DFT results

When Al5In3Ga2As10 (aluminum indium gallium arsenide) in Pm is calculated with LAK, the atomic volume is 25.4 Å3/atom.